First-principles data

We ran r²SCAN+U on Rb₃SrCe₂O₆ (rubidium strontium cerium oxide) (C2/m) and found that its density of electronic states at ε_F is 0.73 per eV per atom. When K₃CaCr₂O₈H (C2/m) is calculated with r²SCAN+U shifted to the HSE06 gap, the n(589 nm) at 20° from c is 1.81, the refractive index at 589 nm in a direction 21° from the b axis is 1.83 and the index of refraction at 589 nm approximately perpendicular to the bc-plane is 1.90. We ran r²SCAN+rVV10 on Cs₂SrSnBr₆ (cesium strontium tin bromide) (P4/mmm) and found that its V/N is 40.1 Å³ per atom. We ran r²SCAN on the La-Zn-Al compound La₅ZnAl₄ (P4/mmm) and found that its average Bader charge of La is 1.11 e, its average Bader charge of Zn is -1.06 e and its average Bader charge of Al is -1.12 e. When CaNiCuAs2 (I-4m2) is calculated with r²SCAN, the unscreened Drude plasma energy is 4.18 eV, the minimum Drude plasma frequency over polarization directions is 4.09 eV, the lowest plasmon energy is 16.15 eV, the −ε_1/ε_2 at 633 nm is 0.16, the solar absorptance at zero transmittance is 49 % and the visible light transmission (VLT) through a 10 nm film is 40 %. When the La-Pd-In compound La₂Pd₇In₁₂ (P6̄) is calculated with r²SCAN, the average Bader charge of La is 1.56 e, the average Bader charge of Pd is -0.92 e and the average Bader charge of In is 0.27 e. We ran r²SCAN+rVV10 on CsSmTiS₄ (cesium samarium titanium sulfide) (P2₁/m) and found that its average electron effective mass is 2.30 m_e. When BaRhIrGa2 (P4/nmm) is calculated with r²SCAN, the formation energy from the elements is -0.60 eV per atom. When CuFeF₆ (copper iron fluoride) (R3̄) is calculated with r²SCAN+U, the spin splitting between the valence band edges is 0.55 eV and the energy separation between the spin-up and spin-down conduction band minima is 2.06 eV. We ran r²SCAN on the Li-Y-Ga compound LiYGa₄ (P6̄m2) and found that its incompressibility is 68 GPa. We ran r²SCAN on the Ba-Pt-Sn compound BaPtSn₂ (R3̄m) and found that its average imaginary part of the interband relative permittivity (800–2500 nm) is 16. We ran r²SCAN+rVV10 on Rb₄AuH₃ (rubidium gold hydride) (Pmmm) and found that its average electron effective mass is 0.42 m_e. When the Gd-Mg-Ag compound GdMgAg₂ (Fm3̄m) is calculated with r²SCAN, the formation energy from the elements is -0.25 eV per atom. When Ho2CoGe2 (C2/m) is calculated with r²SCAN, the electric field gradient V_zz at Co is 5.53 ×10²¹ V/m², the Co-site field-gradient asymmetry parameter is 0.92, the Co NQCC (absolute value) is 56.2 MHz and the highest NQR transition frequency for Co is 10.9 MHz. We ran r²SCAN on Hf2Pd (I4/mmm) and found that its average Bader charge of Pd is -1.50 e. We ran r²SCAN on TiCo4Al3 (I4/mmm) and found that its unscreened Drude plasma energy is 3.90 eV, its minimum Drude plasma frequency over polarization directions is 0.78 eV, its lowest plasmon energy is 18.29 eV, its solar absorptance at zero transmittance is 50 %, its visible light transmission (VLT) through a 10 nm film is 25 % and its spectral extent of optical hyperbolicity is 0.57 eV. When Na2Li2NiTeO6 (C2) is calculated with r²SCAN+U, the average Bader charge of Na is 0.86 e, the average Bader charge of Li is 0.91 e, the average Bader charge of Ni is 1.29 e, the average Bader charge of Te is 3.34 e and the average Bader charge of O is -1.36 e. We ran r²SCAN on Ca4Pd2Pt (R-3m) and found that its real permittivity ε′ at 633 nm is -5.5 and its dielectric loss factor ε″ at 633 nm wavelength is 15. We ran r²SCAN on Sm₂OSeF₂ (P6₃/m) and found that its number of 5d electrons per samarium atom in filled states is 1.3, its barycentre of the filled part of the Sm 5d band referenced to the valence band edge E_v is -3.64 eV, its number of 2p electrons per oxygen atom in filled states is 4.9, its barycentre of the filled part of the O 2p band referenced to the valence band edge E_v is -2.70 eV, its number of 4p electrons per selenium atom in filled states is 4.8 and its barycentre of the filled part of the Se 4p band referenced to the valence band edge E_v is -1.16 eV. We ran r²SCAN on Ba₃Er₄O₉ (barium erbium oxide) (R32) and found that its valence-band separation E_v1 − E_v2 is 0.05 eV. We ran r²SCAN shifted to the HSE06 gap on silica (SiO₂) (Cmce) and found that its RI (long-wavelength limit) is 1.40, its high-frequency dielectric constant ε_∞ is 1.96, its real part of the complex refractive index at 589 nm is 1.41, its zero-frequency electronic birefringence Δn(0) is 0.003, its birefringence Δn at 589 nm is 0.003 and its Abbe number is 88. As measured, SiO2 (phase not stated) has a refractive index of 1.55 (mean index) and an electronic permittivity of 2.3 (square of refractive index). As measured, SiO2 (quartz, P3121) has a size of the birefringence of 0.00906 (single crystal, at 632.8 nm). We ran r²SCAN+U on NaLi₂Fe(CO₃)(PO₄) (P2₁) and found that its formation energy from the elements is -2.19 eV per atom. When CaTi(PO₄)₂ (C2/m) is calculated with r²SCAN, the incompressibility is 81 GPa. When the Fe-Ir-Ga compound FeIrGa (P6̄2m) is calculated with r²SCAN, the Fe 3d partial density of states at the Fermi level per eV per Fe atom is 0.53, the Ir 5d partial density of states at the Fermi level per eV per Ir atom is 0.29, the Ga 4s partial density of states at the Fermi level per eV per Ga atom is 0.035 and the Ga 4p partial density of states at the Fermi level per eV per Ga atom is 0.15.